First-principles data

Task: estimate the DFT-HSE06 result for Ag9Au (No. 123).
Answer: heat of formation -0.01 eV/atom

Q: What does SevenNet-l3i5 (machine-learned potential) give for ordered Hf1.5Ti0.5BiP (No. 156)?
A: The average volume per atom is 21.1 A^3/atom.

Task: estimate the DFT-HSE06 result for BaPtAu4 (No. 65) (at 2 GPa).
Answer: density of states within about 0.2 eV of the Fermi energy 0.256 states/eV per atom

Task: estimate the DFT-r2SCAN result for ordered CdS0.25Se0.5Te0.25 (No. 115) (at 4 GPa).
Answer: lowest q = 0 optical phonon frequency ν_opt (minus sign if imaginary) 21.54 1/cm